HSE06 + Boltzmann transport with a constant relaxation time gives hexagonal CaPt2 (P6_3/mmc, No. 194) (structure optimized with r2SCAN) (remark: the same calculation in r2SCAN missed its lab check on Hall coefficients for a constant mean free path; a component's sign depends on the scattering that is assumed) a low-field ordinary Hall constant at 295 K for a field applied along the a direction (positive if hole-like) of -9.75 ×10⁻¹⁰ m³/C, an ordinary weak-field Hall coefficient at 295 K with the field along the c axis (negative for electron-like carriers) of 6.34 ×10⁻¹⁰ m³/C and an ordinary RH at 295 K (low-field limit, directional average, negative if electron-like) of -4.39 ×10⁻¹⁰ m³/C.

ωB97M-V/SMD//B3LYP-D4 with no outer waters predicts that [MoO3(C2H3O2)(OH)]²⁻ dissolved in water (distorted trigonal bipyramidal, singlet, ligand bound by 1 carboxyl O; ligand, in any protonation state: acetate) has a Wiberg bond index between Mo and the carboxyl O of the ligand of 0.15, a smallest Wiberg bond order between Mo and an oxo ligand of 1.45, a maximum molybdenum–oxo bond order (Wiberg) of 1.51 and a Wiberg index for the molybdenum–hydroxide bond of 0.66.

r2SCAN ΔSCF gives In on the Zn site (In(Zn)) in monoclinic GaInO4Zn (P2/m, No. 10) (Ga and Zn ordered in rows, charge +1, atom: O with 4 In at 2.06 to 2.19 Å, 2.1 Å from the defect) (remark: such values missed their lab check) an O 1s binding energy shift with respect to the corresponding site in the pristine bulk of 0.68 eV, an O 1s XPS chemical shift vs. the mean of all oxygen sites in the defect-free crystal of 0.44 eV, an initial-state contribution to the O 1s core-level shift relative to the same site in the perfect crystal of 0.68 eV and a final-state contribution to the O 1s core-level shift relative to the same site in the perfect crystal of 0.00 eV.

HSE06 on r2SCAN geometries gives an O atom (bonded to 3 Ga at 1.82 to 2.04 Å) in amorphous Ga-Zn oxide (Ga:Zn = 5:1) (defect-free, quenched sample 2) (remark: such values missed their lab check; a learned potential made the glass) a ¹⁷O QCC (C_Q) of 3.73 MHz.

DD-r2SCAN predicts that Al on Zr's site next to interstitial H in monoclinic ZrO2 (P21/c) (in its lowest form at each charge) (remark: not checked against measurements) has a (0/2-) transition level above the valence band of 4.76 eV, a linear pressure coefficient of ε(0/-2) − E_VBM of 10 meV/GPa and a rate of change with pressure of EC − ET for the (0/-2) level of -8 meV/GPa.

DD-RSH-CAM gives Ca on In's site in zinc-blende InAs (F-43m) (remark: this method missed its lab check) a highest stable charge q of 0.00 e and a lowest stable net charge of -1 e.

RPBE//rev-vdW-DF2 predicts that surface decomposition of CHOH* to COH* + H* on the Si termination of NbSi2(10-12) (remark: the surface itself rearranges) has an activation barrier relative to the adsorbed reactant of 0.61 eV.

B2GP-PLYP-D3(BJ)//ωB97X-D3(BJ) predicts that the gas-phase dissociative electron attachment e⁻ + SiHFBrI → SiHFI⁻ + Br (remark: not checked against measurements) has a thermodynamic threshold (T = 0 K) of 1.66 eV.

ωB97X-D3(BJ) gives the gas-phase ligand exchange NiCp2 + AlH3 → NiHCp + AlH2Cp an entropy of reaction at 298 K and 1 bar of 58.0 J/(mol K) and a change in zero-point energy on reaction of 2.3 kJ/mol.

DFT (r2SCAN) gives a pair made of P on the In site and Si on the In site (P(In)–Si(In)) in cubic InP (F-43m, No. 216) (charge +1, Cs symmetry, local vibrational mode: the 7th highest of 10 found about its light atoms, in a phonon gap) (remark: the defect has a further local mode, which wasn't calculated; further local modes may be missing) a fraction of the mode's kinetic energy on a P atom 2.33 Å from the defect's Si atom of 0.03, a mode KE fraction on a P neighbor at 2.29 Å from the defect P (lower value of 2 such neighbors) of 0.02, a fraction of the mode's kinetic energy on a nearby In atom of 0.02 and an angle between ⟨110⟩ and the displacement of the defect P atom of 14 degrees.

ωB97M(2)//PBE0-D3(BJ) gives gaseous NiCl2 an energy of the BS singlet above the triplet of 49.9 kJ/mol.

r2SCAN+rVV10 predicts that the reaction N-H* + SiH3Cl → N-SiH3* + HCl on amorphous Si3N4 with 4.3 NH2 and 4.3 NH per nm² (1.16 nm² cell) (remark: its edge-sharing tetrahedra may be unusually reactive; one patch of a glass that a learned potential made; the slab has a lower form) has a Si–N bond length of the newly formed bond in the product of 1.72 angstrom.